Calculated properties

GaSb [F4̄3m, cubic], (111) coherent twin boundary, a rotation twin, under 3% tensile strain along the plane's normal, counting the work against that constant stress by r²SCAN → expansion normal to the fault 0.005 Å, step in an electron's potential energy across the fault (going towards the cation face) -0.011 eV
Nb [Im3̄m, cubic], (112) coherent twin boundary, after sliding sideways from the ideal structure, under 2% tensile biaxial strain in the plane by r²SCAN (remark: rough) → expansion normal to the fault 0.05 Å
BeSe [F-43m], extrinsic stacking fault on (111) by r²SCAN → expansion normal to the fault 0.034 Å, step in an electron's potential energy across the fault (going towards the cation face) -0.011 eV
intrinsic stacking fault on (111) in a random diamond-cubic Ge0.917Sn0.083 alloy, without segregation by r²SCAN → expansion normal to the fault 0.034 Å
AlTi [P4/mmm, tetragonal], (100) antiphase boundary, with a shift of 1/2[011] by r²SCAN (remark: rough) → expansion normal to the fault 0.24 Å
AsGa [F4̄3m, cubic], intrinsic-type stacking fault on the (111) plane, with 2×10²⁰ free holes per cm³ by r²SCAN → expansion normal to the fault 0.05 Å
generalized stacking fault at half of the 1/6[112̄] displacement on (111) in a random fcc Ir₀.₅Pt₀.₅ alloy, without segregation by r²SCAN (remark: rough) → expansion normal to the fault 0.09 Å
W [Im3̄m, cubic], (112) coherent twin boundary by r²SCAN (remark: rough) → expansion normal to the fault 0.09 Å